Simulation summary

4H-SiC (P63mc) with a substitutional Al concentration of 1.3×10²¹/cm³ (2.78% of C lattice sites), periodically repeated neutral dopants, k site coordinated by 4 Si, r2SCAN lattice constants of the pristine host, site symmetry 3m, no SOC
functional: DFT (r2SCAN)
remark: not checked against measurements; another form is close in energy, and other methods may prefer it
theoretical mean energy of the third-lowest minority-spin impurity band in the gap (above the valence band edge): 1.73 eV
theoretical bottom of the third-lowest minority-spin impurity band in the gap (above the valence band edge): 1.43 eV
theoretical top of the third-lowest minority-spin impurity band in the gap (above the valence band edge): 1.96 eV
filling of the third-lowest minority-spin impurity band in the gap: 19 %
share on Al of the third-lowest minority-spin impurity band in the gap: 20 %
share on Al's neighbors of the third-lowest minority-spin impurity band in the gap: 31 %